Simulation summary

Calculations on KSbN2 in No. 227 with r2SCAN0 yield a calculated energy gap of 2.46 eV.